Simulation summary

Formula	Space group	Case	Method	Remark	Result
4H-SiC	P63mc	Si on the C site next to F substituting for C, 4H polytype, charge 0, spin 1/2, on the quasi-cubic site of C and the quasi-cubic site of C, about C1 symmetry, nucleus: C with 4 Si at 1.86 to 1.91 Å, 4.98 Å from the atom with the most spin	r2SCAN on HSE06 geometries	in a test radical the isotropic part was over 25% off the all-electron value	carbon-13 contact hyperfine coupling 37.1 MHz; dipolar ¹³C hyperfine coupling constant T (A∥ = a_iso + 2T) 5.09 MHz
C	Fd-3m	vacancy of C next to a vacancy of C, charge -1, spin 1/2, about Cs symmetry, nucleus: C with 3 C at 1.50 to 1.51 Å, 3.05 Å from the atom with the most spin	DD-PBE0 on HSE06 geometries	may be spin-contaminated	carbon-13 contact hyperfine coupling 141 MHz; dipolar ¹³C hyperfine coupling constant T (A∥ = a_iso + 2T) 38.5 MHz; local spin population from Voronoi analysis 0.378 electrons